We ran DFT-r2SCAN on interstitial oxygen at an asymmetric 77° grain boundary in hexagonal close-packed ruthenium, boundary planes (9 -5 -4 -3)/(-3 8 -5 -7) (site ranked 2 of 116 from the most stable by a learned potential, 1.09 solute atoms per nm²) and found that its d_min(O-Ru) is 2.01 Å, its Bader charge of the O solute is -0.98 e and its Voronoi volume of the O solute is 12.5 Å^3.

We ran CCSD(T)//ωB97X-D3(BJ) on the gas-phase electron-impact dissociative ionization BCl2(NH3) + e⁻ → NH3⁺ + BCl2 + 2e⁻ (remark: not checked against measurements) and found that its 0 K thermochemical limit for the reaction is 11.21 eV.